Simulation summary

| crystal | space group | case | functional | result |
|---|---|---|---|---|
| Au | Fm-3m | free-standing 0.41 nm thick (100) film, 2 atomic layers | r²SCAN | geometry-optimised interlayer separation (layers 1 and 2 from the top) 2.013 Å |
| MoSi2 | I4/mmm, #139 | isolated 1.19 nm thick (101) slab, atomic layers: 12, termination: Si on Mo (both surfaces), as-cut outer layer spacing: 0.99 Å | r²SCAN | geometry-optimised interlayer separation (layers 1 and 2 from the top) 0.888 Å; geometry-optimised interlayer separation (layers 2 and 3 from the top) 0.905 Å; geometry-optimised interlayer separation (layers 3 and 4 from the top) 0.981 Å |